Simulation summary

- cubic ZrSrO3: DD-RSH-CAM with spin-orbit coupling calculated excess of the least direct gap over the band gap by DD-RSH-CAM 0.48 eV
- HfZrO4 (P-4m2): DD-RSH-CAM with spin-orbit coupling calculated excess of the least direct gap over the band gap by DD-RSH-CAM 0.08 eV
- Pm2SeO6 (No. 14): DD-RSH-CAM (remark: 4f levels left out) calculated excess of the least direct gap over the band gap by DD-RSH-CAM 0.18 eV
- MgSnP2 (I-42d): DD-RSH-CAM with spin-orbit coupling calculated excess of the least direct gap over the band gap by DD-RSH-CAM 0.00 eV
- MgCd3S4 (Pmn21): DD-RSH-CAM with spin-orbit coupling calculated excess of the least direct gap over the band gap by DD-RSH-CAM 0.00 eV
- MgTeO4 (No. 14): DD-RSH-CAM with spin-orbit coupling calculated excess of the least direct gap over the band gap by DD-RSH-CAM 0.00 eV
- CaSr2P2 (No. 62): DD-RSH-CAM with spin-orbit coupling calculated excess of the least direct gap over the band gap by DD-RSH-CAM 0.00 eV
- ordered Mg0.25Cd0.25Zn0.5Te (No. 121): DD-RSH-CAM with spin-orbit coupling calculated excess of the least direct gap over the band gap by DD-RSH-CAM 0.00 eV